Calculations on an iridium-on-aluminum substitution in Al₄Sb₃As [P4̄3m, No. 215] (atomically ordered alloy) with DD-RSH-CAM yield a distance between Ir and its nearest neighbor As in the -2 charge state of 2.43 angstrom and a magnitude of the Ir displacement from its lattice site for defect charge -2 of 0.23 angstrom.